Formula & Symmetry & Functional & Mean interatomic distance between gallium and its 3 nearest neighbouring atoms [angstrom] \\
\hline
Na$_{2}$AlGaS$_{3}$Te & P1, no. 1 & r2SCAN & 2.289 \\